Simulation summary

compound, symmetry, case, functional, remark, formation energy [eV]
Pt₃S₄Te₂, C2/m, "neutral vacancy on the S sublattice (V_S), 27-atom cell, chemical potentials of the pure elements", rVV10, -, 1.7
Sr₄Zn₃Ge, Pmm2, "neutral vacancy on the Ge sublattice (V_Ge), 32-atom cell, chemical potentials of the pure elements", SOGGA11, doubtful: it includes the strain energy of another functional's geometry, 1.9
Ti₃Cr₂C₂N₃, R3̄m, "neutral vacancy on the N sublattice (V_N) (next to 3 Cr and 3 Ti), 40-atom cell, chemical potentials of the pure elements", r2SCAN, -, 2.2
Zr3GaO, Cmcm, "neutral Ga-on-Zr antisite (15-fold site), 30-atom cell, from the pure elements", PET-OMat-S (machine-learned potential), -, 1.1
CaAg2Cu9, C2/m, "neutral O interstitial, 36-atom cell, from the pure elements", HSE06, doubtful: it includes the strain energy of another functional's geometry, -0.6
ordered Ge₀.₄₃₇₅Si₀.₅₆₂₅, Cm, "neutral vacancy on the Si sublattice (V_Si) (site 1 of 9), 48-atom cell, Si-rich growth conditions", r2SCAN, doubtful, 3.2
Pb7S2Se2Te3, P-1, "neutral Se-on-Te antisite (site 2 of 2), 28-atom cell, from the pure elements", PET-OMat-S (machine-learned potential), -, -0.3
HgZn₂Te₃, Cm, "neutral vacancy on the Zn sublattice (V_Zn), 30-atom cell, chemical potentials of the pure elements", SevenNet-l3i5 (machine-learned potential), -, 1.4
Mg2CdZn5O8, R3m, "neutral Cd interstitial, 48-atom cell, from the pure elements", LDA, doubtful: it includes the strain energy of another functional's geometry, 2.9
Hf₃Co₈Cu, R3m, "neutral antisite Co on the Hf sublattice (Co_Hf) (next to 12 Co, 3 Cu and 1 Hf), 36-atom cell, chemical potentials of the pure elements", r2SCAN, doubtful, 2.0
Cr₈Rh, I4/mmm, "neutral vacancy on the Cr sublattice (V_Cr) (14-fold site), 27-atom cell, Rh-rich growth conditions", HSE06, doubtful: it includes the strain energy of another functional's geometry, 3.2
PtNi₅GeSi₅, Pm, "neutral B in an interstitial position (Bᵢ), 24-atom cell, chemical potentials of the pure elements", PBEsol, -, 2.4
Sc₂IrPtIn₄, Amm2, "neutral vacancy on the Sc sublattice (V_Sc) (next to 2 Ir), 24-atom cell, chemical potentials of the pure elements", PET-MAD-S 1.6 (machine-learned potential), -, 2.5
Ga2TeSe, -, "neutral Se vacancy in a sheet, 32-atom cell, from the pure elements", r2SCAN, -, 3.0
La₂RhAu₃Zn₄, P4̄m2, "neutral antisite La on the Au sublattice (La_Au) (4-fold site), 30-atom cell, chemical potentials of the pure elements", BEEF-vdW, doubtful: it includes the strain energy of another functional's geometry, 1.5
Ca₃Pd₇Ag₂, C2/m, "neutral antisite Pd on the Ca sublattice (Pd_Ca) (16-fold site), 36-atom cell, chemical potentials of the pure elements", PBEsol, doubtful: it relaxed to a cell whose proportions differ from the given one's by over 8%, 2.5
inverse perovskite Ca₃TlN, -, "neutral Ca interstitial (Caᵢ), 40-atom cell, chemical potentials of the pure elements", r2SCAN+D3(BJ), doubtful, 2.1
ZrTaIr6, P4/mmm, "neutral Zr-on-Ta antisite, 32-atom cell, from the pure elements", rMS-RPBEl, doubtful: it includes the strain energy of another functional's geometry, -0.1
Ti₂Zn₃Al₃, Pmmm, "neutral vacancy on the Al sublattice (V_Al) (site 2 of 3), 32-atom cell, chemical potentials of the pure elements", PBEsol, -, 2.2
HfTa₂Nb₃N₆, P6̄m2, "neutral antisite Hf on the Ta sublattice (Hf_Ta), 48-atom cell, chemical potentials of the pure elements", PBEsol, -, -1.0
GaAl6P3As4, P-1, "neutral Al vacancy (next to 3 As and 3 P), 28-atom cell, from the pure elements", r2SCAN, -, 1.7
InAl4AsSb4, R3m, "neutral Sb vacancy (site 2 of 4), 70-atom cell, from the pure elements", SevenNet-l3i5 (machine-learned potential), -, 1.6
In₂PbF₄, -, "neutral antisite Pb on the In sublattice (Pb_In) in a sheet, 28-atom cell, chemical potentials of the pure elements", PET-OMat-S (machine-learned potential), -, 1.1
In2Al3P4Sb, Cm, "neutral Al-on-P antisite (next to 1 Al and 3 In), 30-atom cell, from the pure elements", PET-OMat-S (machine-learned potential), -, 2.8